Simulation summary

crystal	space group	system	functional	result
WMo3	Cmcm	(110) surface, ending in 2 Mo over WMo	r2SCAN	change in distance of the outermost Mo atoms from the slab midplane on relaxation -0.19 angstrom
Bi2SnTe4 (10-17)	No. 166	outermost layer Te, subsurface Bi2SnTe2	r²SCAN+rVV10	change in distance of the outermost Te atoms from the slab midplane on relaxation -0.05 angstrom
M'-DyTaO4 (010)	-	outermost layer 2 O, subsurface Dy	r2SCAN	change in distance of the outermost O atoms from the slab midplane on relaxation 0.00 angstrom
Bi3SbSe3 (001)	No. 11	outermost layer BiSe2, subsurface 2 Bi	r²SCAN+rVV10	change in distance of the outermost Bi atoms from the slab midplane on relaxation -0.06 angstrom
ScAu (111)	No. 221	outermost layer half a layer of Au, subsurface Sc	r2SCAN	change in distance of the outermost Au atoms from the slab midplane on relaxation -0.40 angstrom
Gd6IrO12 (10-11)	No. 148	outermost layer O, subsurface O and Gd	r2SCAN	change in distance of the outermost O atoms from the slab midplane on relaxation -0.14 angstrom
Ba2SmCu3O6 (103)	No. 123	outermost layer O, subsurface O and O	r2SCAN	change in distance of the outermost O atoms from the slab midplane on relaxation -0.56 angstrom
In2GeSe4	C2/m	(110) surface, ending in Se over In	r²SCAN+rVV10	change in distance of the outermost Se atoms from the slab midplane on relaxation 0.03 angstrom
ZrCuSiAs (100)	No. 129	outermost layer ZrCuSiAs, subsurface ZrCuSiAs	r2SCAN	change in distance of the outermost Si atoms from the slab midplane on relaxation -0.12 angstrom; change in distance of the outermost As atoms from the slab midplane on relaxation 0.22 angstrom; change in distance of the outermost Zr atoms from the slab midplane on relaxation -0.21 angstrom; change in distance of the outermost Cu atoms from the slab midplane on relaxation -0.17 angstrom
UPb (101)	No. 141	outermost layer Pb, subsurface U	r2SCAN	change in distance of the outermost Pb atoms from the slab midplane on relaxation -0.23 angstrom
zircon-type TaBO4 (110)	-	outermost layer 2 O, subsurface TaB	r2SCAN	change in distance of the outermost O atoms from the slab midplane on relaxation 0.11 angstrom
KBaPO4 (001)	No. 62	outermost layer Ba, subsurface 2 O	r2SCAN	change in distance of the outermost Ba atoms from the slab midplane on relaxation -0.20 angstrom
CaSc4Rh5 (001)	No. 123	outermost layer half a layer of Ca, subsurface Rh	r2SCAN	change in distance of the outermost Ca atoms from the slab midplane on relaxation -0.17 angstrom
Ag2HgGeSe4 (110)	No. 121	outermost layer half a layer of Ag, subsurface Se	r²SCAN+rVV10	change in distance of the outermost Ag atoms from the slab midplane on relaxation -0.99 angstrom
ScCo2CP	Cmcm	(112) surface, ending in Co over P	r2SCAN	change in distance of the outermost Co atoms from the slab midplane on relaxation -0.24 angstrom
ordered MgSe0.75S0.25 (010)	No. 31	outermost layer Mg2Se2, subsurface Mg2SeS	r²SCAN+rVV10	change in distance of the outermost Mg atoms from the slab midplane on relaxation -0.47 angstrom; change in distance of the outermost Se atoms from the slab midplane on relaxation 0.16 angstrom
wurtz-stannite Cu2MgSiS4 (110)	-	outermost layer MgS, subsurface CuS	r2SCAN	change in distance of the outermost S atoms from the slab midplane on relaxation 0.13 angstrom; change in distance of the outermost Mg atoms from the slab midplane on relaxation -0.69 angstrom
VW2Al (100)	No. 40	outermost layer half a layer of W, subsurface VWAl	r2SCAN	change in distance of the outermost W atoms from the slab midplane on relaxation -0.09 angstrom
D023 MnPd3 (101)	-	outermost layer half a layer of Pd, subsurface Mn, Pd and Pd	r2SCAN	change in distance of the outermost Pd atoms from the slab midplane on relaxation -0.08 angstrom
Sr2Pd3Ge (01-12)	No. 166	outermost layer half a layer of PdGe, subsurface Sr	r2SCAN	change in distance of the outermost Pd atoms from the slab midplane on relaxation -0.22 angstrom; change in distance of the outermost Ge atoms from the slab midplane on relaxation -0.38 angstrom
LaCuMnSe3 (101)	No. 11	outermost layer Se, subsurface Mn	r2SCAN	change in distance of the outermost Se atoms from the slab midplane on relaxation -0.03 angstrom
Sc2HfN2	R-3m	(10-11) surface, ending in half a plane of Hf over Sc	r2SCAN	change in distance of the outermost Hf atoms from the slab midplane on relaxation -0.20 angstrom
SrLuCuSe3 (001)	No. 63	outermost layer half a layer of SrCuSe, subsurface Se	r2SCAN	change in distance of the outermost Cu atoms from the slab midplane on relaxation -0.33 angstrom; change in distance of the outermost Sr atoms from the slab midplane on relaxation -0.65 angstrom; change in distance of the outermost Se atoms from the slab midplane on relaxation 0.16 angstrom
BaNiF6 (11-20)	No. 166	outermost layer 2 F, subsurface BaNiF2	r²SCAN+U	change in distance of the outermost F atoms from the slab midplane on relaxation 0.01 angstrom
MgHgO2	C2/c	(001) surface, ending in O over MgHg	r2SCAN	change in distance of the outermost O atoms from the slab midplane on relaxation -0.23 angstrom
BaY2Si2O7F2 (010)	No. 2	outermost layer F, subsurface O	r2SCAN	change in distance of the outermost F atoms from the slab midplane on relaxation -0.11 angstrom
CaAs2O6 (10-10)	No. 162	outermost layer half a layer of CaO2, subsurface As	r2SCAN	change in distance of the outermost O atoms from the slab midplane on relaxation 0.00 angstrom; change in distance of the outermost Ca atoms from the slab midplane on relaxation -0.13 angstrom
Sm5Tl3 (100)	No. 140	outermost layer Sm, subsurface Tl	r2SCAN	change in distance of the outermost Sm atoms from the slab midplane on relaxation -0.17 angstrom
AlZr4N3 (10-10)	No. 194	outermost layer Al (out of AlZr2N2), subsurface 2 Zr (out of Zr4N2), 2 N (out of AlZr2N2), AlZr2 (out of AlZr2N2), Zr2N2 (out of Zr4N2), Zr2N2 (out of AlZr2N2) and AlZr2N2	r2SCAN	change in distance of the outermost Al atoms from the slab midplane on relaxation -0.47 angstrom
ScPt2Si	Cmcm	(130) surface, ending in Si over Sc	r2SCAN	change in distance of the outermost Si atoms from the slab midplane on relaxation -0.06 angstrom
CoSF (001)	No. 10	outermost layer half a layer of F, subsurface half a layer of Co, half a layer of F and S	r2SCAN	change in distance of the outermost F atoms from the slab midplane on relaxation 0.04 angstrom
BaPd (001)	No. 63	outermost layer BaPd, subsurface BaPd	r2SCAN	change in distance of the outermost Ba atoms from the slab midplane on relaxation 0.07 angstrom; change in distance of the outermost Pd atoms from the slab midplane on relaxation -0.28 angstrom